Sc6Co2Si (P-62m); r²SCAN (remark: the crystal is unstable); energy given off on taking up solid Mg: 1.84 eV per Mg atom
SnS(100) [Pnma] grown on CaIn2P2(10-10) [P63/mmc]; r2SCAN+rVV10 with HSE06 band edges; valence offset (film less substrate): -1.54 eV; conduction offset (film less substrate): -1.45 eV